Computed values

gas-phase dissociative ionization e⁻ + Si(OMe)2(OEt) → Si(OMe)(OEt) + OCH3⁺ (rearranged) + 2 e⁻ by CCSD(T)//ωB97X-D3(BJ) (remark: not checked against measurements) → E_th (thermochemical, 0 K) 9.99 eV
gas-phase dissociative electron attachment e⁻ + MoCl5(OSiMe3) → MoCl4(OSiMe3)⁻ + Cl by B2GP-PLYP-D3(BJ)//ωB97X-D3(BJ) (remark: not checked against measurements) → E_th (thermochemical, 0 K) -1.69 eV
gas-phase ion-pair formation e⁻ + Co(CO)(NO)(PMe3) → Co(CO)(NO)⁻ + PMe3⁺ + e⁻ by B2GP-PLYP-D3(BJ)//ωB97X-D3(BJ) (remark: not checked against measurements) → E_th (thermochemical, 0 K) 8.13 eV
gas-phase ion-pair formation e⁻ + Se(OH)(OtBu) → Se(OH)⁻ + OtBu⁺ (rearranged) + e⁻ by PBE0-D3(BJ)//ωB97X-D3(BJ) (remark: not checked against measurements) → E_th (thermochemical, 0 K) 6.63 eV
gas-phase ion-pair formation e⁻ + MnCp(C2Me2)(CO) → MnCp(C2Me2)⁻ + CO⁺ + e⁻, C2Me2: 2-butyne by B2GP-PLYP-D3(BJ)//ωB97X-D3(BJ) (remark: not checked against measurements; a ground state's spin is unsure; spin-contaminated; an electronic state is unsure) → E_th (thermochemical, 0 K) 14.88 eV
gas-phase dissociative ionization e⁻ + Co(MeCp)(chd) → Co(chd) + MeCp⁺ + 2 e⁻, chd: 1,3-cyclohexadiene by r2SCAN-D4//ωB97X-D3(BJ) (remark: not checked against measurements; the double hybrid and the other functionals disagree; a ground state's spin is unsure) → E_th (thermochemical, 0 K) 12.33 eV
the gas-phase dissociative electron attachment e⁻ + TiCl3(dmae) → TiCl2(dmae)⁻ + Cl, dmae: 2-dimethylaminoethoxo by PBE0-D3(BJ)//ωB97X-D3(BJ) (remark: not checked against measurements) → E_th (thermochemical, 0 K) 2.73 eV
gas-phase dissociative electron attachment e⁻ + LaH(OEt)2 → La(OEt)2⁻ + H by PBE0-D3(BJ)//ωB97X-D3(BJ) (remark: not checked against measurements) → E_th (thermochemical, 0 K) 2.09 eV